DFT results

| Crystal | Space group | Case | Method | Result |
|---|---|---|---|---|
| rhombohedral LaAlO3 | - | point defect Pd_La | hybrid DFT (HSE06) | shortest Pd–O bond length, q = -2 2.32 Å; magnitude of the Pd displacement from its lattice site for defect charge -2 0.38 Å; shortest Pd–O bond length, q = -3 2.66 Å; magnitude of the Pd displacement from its lattice site for defect charge -3 0.04 Å |
| hafnon (HfSiO4) | - | point defect Pd_Si | hybrid DFT (HSE06) | shortest Pd–O bond length, q = +1 1.81 Å; magnitude of the Pd displacement from its lattice site for defect charge +1 0.02 Å; shortest Pd–O bond length, q = 0 1.83 Å; magnitude of the Pd displacement from its lattice site for defect charge 0 0.08 Å; shortest Pd–O bond length, q = -1 1.87 Å; magnitude of the Pd displacement from its lattice site for defect charge -1 0.47 Å |
| MgZnO2 | No. 26 | point defect Pd_Zn, ordered alloy | DD-RSH-CAM | shortest Pd–O bond length, q = -1 2.17 Å; magnitude of the Pd displacement from its lattice site for defect charge -1 0.36 Å |